Computed values

## Ru(0001) on Sr-ended SrSnO3(010) (orthorhombic perovskite structure)
r2SCAN+rVV10 results
remark: this method failed a lab check: a work of adhesion's change between two substrates
interface separation energy: 0.95 J m-2
adhesion energy Wad (capped at twice the metal's surface energy): 0.95 J m-2
Young's contact angle: 135 deg